Simulation summary

Pt4Ni5, film with its surfaces parallel to the (100) planes, about 8 Å thick ({110} on the underlying cubic axes) by r2SCAN meta-GGA -> near-Fermi-level density of states (DOS, window half-width ≈ 0.2 eV) 0.858 states/eV per atom, spin polarization near the Fermi level -55.75 %, maximum local spin moment 1.049 μ_B
YCuF6 (R-3), neutral fluorine vacancy (V_F), 32-atom cell by DFT (PBEsol) -> calculated largest gap near EF 3.743 eV, calculated highest occupied to lowest unoccupied eigenvalue gap 0.000 eV
(010)-oriented Zr5NbC6 surface (C2/m), 14.7 Å film by r2SCAN meta-GGA -> surface energy 3.33 J/m^2
KYSiS4 (P21) by r2SCAN meta-GGA -> enthalpy of formation -1.66 eV atom⁻¹
cubic SrFeO3, cadmium at the iron position (Cd_Fe), 1 in 7 by DFT (PBEsol) -> near-Fermi-level density of states (DOS, window half-width ≈ 0.4 eV) 0.221 states/eV per atom, spin polarization near the Fermi level -39.02 %, cell spin magnetic moment 20.14 μ_B, maximum local spin moment 2.535 μ_B
PtTeSe4, neutral Se vacancy (next to 2 Pt and 1 Te) in a sheet, 36-atom cell by SG4 -> calculated highest occupied to lowest unoccupied eigenvalue gap 0.274 eV
Hf2W2C3Si (P63/mmc), niobium at the tungsten position (Nb_W), 25% Nb by LAK -> near-Fermi-level density of states (DOS, window half-width ≈ 0.4 eV) 0.323 states/eV per atom
ZrPbO4 (I41/a), (110) surface, 5.5 Å film by HSE06 hybrid DFT -> calculated minimum vertical band gap 2.113 eV
Pt4SSe4Te3 (Pm), neutral Pt vacancy (site 4 of 4), 24-atom cell, from the pure elements by rVV10 -> formation energy 2.29 eV
(100)-oriented TaMo surface (C2/m), 4.0 Å film by MS0 -> near-Fermi-level density of states (DOS, window half-width ≈ 0.2 eV) 1.169 states/eV per atom
(001)-oriented ZrNbSb surface (I4/mmm), 22.3 Å film by mBEEF -> near-Fermi-level density of states (DOS, window half-width ≈ 0.2 eV) 0.658 states/eV per atom
Sc4Ag2ZnGa (R-3m), tantalum at the scandium position (Ta_Sc) (next to 4 Ag, 3 Ga and 1 Zn), 1 in 16 by DFT (PBEsol) -> near-Fermi-level density of states (DOS, window half-width ≈ 0.4 eV) 0.917 states/eV per atom
MgB4 (Pnma), Br substituting for B (5-fold site), 1 in 32 by OFR2 -> ΔE_sub 4.91 eV
Ag3Te (Pm-3m), (311) surface, 7.7 Å film by r2SCAN meta-GGA -> average distance from each atom to its closest neighbor 2.705 Å, z_max − z_min of the slab's atomic positions 8.425 Å, separation of the closest pair of atoms 2.629 Å
(100)-oriented Ba2SrIn surface (I-4), 14.1 Å film by DFT (PBEsol) -> surface energy 0.40 J/m^2
TaPt2S2Se4 (Cm), two-dimensional structure, 1 layer by HSE06+D3(BJ) -> calculated bandgap 0.00 eV